Computed values

| Compound | Case | Functional | Remark | Result |
|---|---|---|---|---|
| Fe substituting for Mo in free-standing monolayer 2H-MoSe2 | - | DFT-HSE06 | such values missed their lab check | transition level above valence band (+2/+1) -0.51 eV; transition level below conduction band (+2/+1) 2.48 eV; transition level relative to the vacuum level (+2/+1) -6.23 eV; transition level above valence band (+1/0) 0.40 eV; transition level below conduction band (+1/0) 1.58 eV; transition level relative to the vacuum level (+1/0) -5.33 eV |
| Ag solute atom at the [1-10]-axis Σ11 symmetric tilt CSL boundary on the (113) plane of fcc Cu | on a Cu site at a distance of 2.2 Å from the grain boundary plane, 1 solute atom per 0.85 nm² of boundary | DFT-r2SCAN | this method missed its lab check | segregation energy from a substitutional site in bulk Cu (negative if bound) -0.06 eV |
| the gas-phase dissociation OsOCl4⁺ → OsCl4⁺ + O | - | ωB97M-V//ωB97X-D3(BJ) | not checked against measurements; far from the other functionals | dissociation energy at 0 K 3.11 eV |
| amorphous Al2O3 surface with an OH density of 7.2 nm⁻² | reaction [C4H12NSi]* + Ru(tmm)(CO)3 → [C4H12NSi]Ru(tmm)(CO)2* + CO (Ru(tmm)(CO)3 = tricarbonyl(trimethylenemethane)ruthenium) at a full inhibitor layer of bis(dimethylamino)dimethylsilane (bound by SiMe2(NMe2)2 + H* → SiC4H12N* + C2H7N; 1.8 per nm²), less one molecule per cell,, 1.11 nm² periodic slab, gas held at 10 Pa | transition-state theory on optB88-vdW//r²SCAN+rVV10 | not checked against measurements; an unconfirmed saddle; one patch of a glass that a learned potential made; the slab has a lower form; with estimated vibrations | log10 of the rate constant of the reaction from the adsorbed state in s⁻¹ (250 °C) -5.8 |
| amorphous multicomponent oxide with In, Ga and Zn cations in a mole ratio of 10:1:1 | In atom (bonded to 6 O; 3.93 Å from the defect) at an O vacancy holding one H (charge +1; as H on metal; the missing O was bonded to 3 In and 1 Zn; nearest metals In at 2.1 Å, In at 2.2 Å, Zn at 2.4 Å, In at 2.8 Å and In at 3.4 Å) | HSE06 on r²SCAN geometries | such values missed their lab check, which had only other elements; a learned potential made the glass | quadrupole coupling C_Q of ¹¹⁵In -318 MHz |
| the intermediate in the aqueous cleavage of the Si-O bond of Si(OSiH3)(OH)2-OSiH3 (a cluster model of SiO2) by F⁻ | 3 further explicit waters, etchant at 1 mol/L, associative path; at this point: adduct | ωB97M-V/SMD//B3LYP-D4 | - | Si-O Wiberg bond order (bond to the leaving group) 0.65; intrinsic atomic orbital charge on the central Si 1.89 e; intrinsic atomic orbital charge on the leaving O -1.01 e; Si-F Wiberg bond order (new bond) 0.47 |
| gas-phase dissociative ionization e⁻ + GeH3(tBu) → GeH3 + tBu⁺ + 2 e⁻ | - | PBE0-D3(BJ)//ωB97X-D3(BJ) | not checked against measurements | thermochemical threshold energy at 0 K 9.54 eV |
| α-quartz SiO2(0001) with a geminal silanol density of 9.7 nm⁻² | C atom (in C12H33HfN4; bonded to 3 H and C; C-C 1.53 Å; one of 3 alike) of reacted Hf(NEtMe)4 (turned into C12H33HfN4 (with H from the slab, on O)), at a coverage of 0.70/nm² | PBEsol ΔSCF on r²SCAN+rVV10 geometries | not checked against measurements; other products may be lower | core-level C 1s binding-energy shift (relative to C bonded to 3 H and C in gaseous Hf(NEtMe)4) -0.07 eV |